Calculations on Al3GeMnSiY3 (P-6) (magnetic ordering: ferromagnetic) with r2SCAN yield a magnetic moment of 0.25 μ_B/atom. Calculations on ZrMn2Zn3 intermetallic (P4/mmm) with LDA yield a magnetic moment of 0.00 μ_B/atom.